First-principles data

TaWTe4, sheet by DFT (PBEsol) => electron work function 4.97 eV
ZrSnSe4, 2D sheet, in-plane ε_xx = ε_yy = -0.75% by revPBE => electron work function 5.78 eV
HfSnS2Se2, 2D sheet, constrained to the HfTiS2Se2 lattice by DFT (r2SCAN) (remark: doubtful) => electron work function 5.55 eV
TiVS4, sheet by DFT (PBEsol) => electron work function 5.61 eV